Calculated properties

formula & case & functional & remark & thermochemical reaction threshold ΔE(0 K) [eV] \\
\hline
gas-phase dissociative ionization e⁻ + MeCH=NH → CH3CNH + H⁺ + 2 e⁻ & parent molecule: ethanimine & ωB97M-V//ωB97X-D3(BJ) & - & 17.49 \\
gas-phase ion-pair formation e⁻ + NHiPr → NiPr⁺ (rearranged) + H⁻ + e⁻ & parent molecule: isopropylaminyl radical & r2SCAN-D4//ωB97X-D3(BJ) & not checked against measurements & 9.20 \\
gas-phase dipolar dissociation e⁻ + AsS → As⁺ + S⁻ + e⁻ & - & CCSD(T)//ωB97X-D3(BJ) & not checked against measurements; an atom's spin-orbit lowering may be too small & 11.59 \\
gas-phase dissociative ionization e⁻ + Sn(hmds) → Sn + hmds⁺ (rearranged) + 2 e⁻ & hmds: bis(trimethylsilyl)amido & r2SCAN-D4//ωB97X-D3(BJ) & not checked against measurements; an atom's spin-orbit lowering may be too small & 8.88 \\
gas-phase dissociative electron attachment e⁻ + Hf(OtBu)4 → Hf(OtBu)3 + OtBu⁻ & - & r2SCAN-D4//ωB97X-D3(BJ) & not checked against measurements & 3.30 \\
gas-phase ion-pair formation e⁻ + SnMe(vinyl) → SnMe⁺ + C2H3⁻ + e⁻ & - & PBE0-D3(BJ)//ωB97X-D3(BJ) & not checked against measurements & 8.96 \\
the gas-phase ion-pair formation e⁻ + CH2=CF → C2HF⁺ + H⁻ + e⁻ & parent molecule: 1-fluorovinyl radical & r2SCAN-D4//ωB97X-D3(BJ) & not checked against measurements & 12.63 \\
the gas-phase dissociative ionization e⁻ + SnF(OH)2 → SnF(OH) + OH⁺ + 2 e⁻ & - & r2SCAN-D4//ωB97X-D3(BJ) & not checked against measurements & 14.78 \\
gas-phase reaction e + Te(CF3) → CF3⁺ + Te + 2e & - & r2SCAN-D4//ωB97X-D3(BJ) & not checked against measurements & 11.19 \\
e + ReF6 → F + ReF5+ + 2e (dissociative ionization, gas phase) & - & CCSD(T)//ωB97X-D3(BJ) & not checked against measurements; some of this molecule's thresholds have a large triples correction & 14.27 \\
gas-phase electron-impact dissociative ionization e + AsCl2(NCO) → AsCl2⁺ + NCO + 2e & - & PBE0-D3(BJ)//ωB97X-D3(BJ) & not checked against measurements & 11.89 \\
gas-phase dissociative electron attachment e⁻ + W(NtBu)(NMe2)2 → W(NtBu)(NMe2) + NMe2⁻ & - & PBE0-D3(BJ)//ωB97X-D3(BJ) & not checked against measurements; a ground state's spin is unsure & 3.47 \\
the gas-phase dissociative electron attachment e⁻ + HfH2F → HfHF⁻ + H & - & B2GP-PLYP-D3(BJ)//ωB97X-D3(BJ) & not checked against measurements; a structure keeps a stray imaginary mode & 2.51 \\
gas-phase dissociative ionization e⁻ + AlBr3(PMe3) → AlBr2(PMe3)⁺ + Br + 2 e⁻ & - & PBE0-D3(BJ)//ωB97X-D3(BJ) & not checked against measurements & 10.13 \\
gas-phase dipolar dissociation e⁻ + NBr → N⁺ + Br⁻ + e⁻ & - & PBE0-D3(BJ)//ωB97X-D3(BJ) & not checked against measurements & 13.80 \\
gas-phase dissociative electron attachment e⁻ + Zr(NMe2)4 → Zr(NMe2)3 + NMe2⁻ & - & PBE0-D3(BJ)//ωB97X-D3(BJ) & not checked against measurements & 3.24 \\
gas-phase ion-pair formation e⁻ + AsHPh → AsPh⁺ + H⁻ + e⁻ & - & ωB97M-V//ωB97X-D3(BJ) & not checked against measurements & 9.83 \\
the gas-phase dissociative ionization e⁻ + TaCl2(OEt) → TaCl(OEt) + Cl⁺ + 2 e⁻ & - & PBE0-D3(BJ)//ωB97X-D3(BJ) & not checked against measurements; a ground state's spin is unsure & 17.73 \\
e + C2F4 → F + C2F3+ + 2e (dissociative ionization, gas phase) & parent molecule: tetrafluoroethylene & CCSD(T)//ωB97X-D3(BJ) & a ground state's spin is unsure & 15.52 \\
gas-phase dissociative ionization e⁻ + InH2(NMe3) → InH2 + NMe3⁺ + 2 e⁻ & - & r2SCAN-D4//ωB97X-D3(BJ) & not checked against measurements & 8.26 \\
the gas-phase ion-pair formation e⁻ + InCpMe → InCp⁺ + CH3⁻ + e⁻ & - & ωB97M-V//ωB97X-D3(BJ) & not checked against measurements & 7.96 \\
e + CoOBr → Br + CoO+ + 2e (dissociative ionization, gas phase) & - & r2SCAN-D4//ωB97X-D3(BJ) & not checked against measurements & 12.35 \\
CF3CO⁻ formation from (CF3CO)2O by gas-phase DEA with loss of neutral CF3CO2 & parent molecule: trifluoroacetic anhydride & r2SCAN-D4//ωB97X-D3(BJ) & not checked against measurements & 2.14 \\
gas-phase ion-pair formation e⁻ + SnH2(tBu) → SnH(tBu)⁺ + H⁻ + e⁻ & - & ωB97M-V//ωB97X-D3(BJ) & not checked against measurements & 8.69 \\